Simulation summary

crystal & symmetry & case & functional & remark & p contribution to the site's PAW-sphere spin magnetisation [electrons] \\
\hline
α-quartz silica & P3$_2$21 & Ga at the Si position complexed with C at the O position, charge -1, spin 1, about C1 symmetry, nucleus: O with 1 Si at 1.57 Å and 1 Ga at 1.82 Å, 2.97 Å from the atom with the most spin & DFT-HSE06 & - & 0.015 \\
monoclinic hafnium oxide & - & Fe interstitial, charge +2, spin 2, about Ci symmetry, nucleus: O with 1 Fe at 1.98 Å and 3 Hf at 2.11 to 2.21 Å, 1.98 Å from the atom with the most spin, mean of 2 alike & DFT-HSE06 & - & 0.059 \\
alpha-Al2O3 & R-3c & interstitial H next to interstitial H, charge -1, spin 1/2, about C1 symmetry, nucleus: O with 4 Al at 1.86 to 2.11 Å and 1 H at 2.02 Å, 2.02 Å from the atom with the most spin & DFT-HSE06 & this charge is never the stable one & 0.049 \\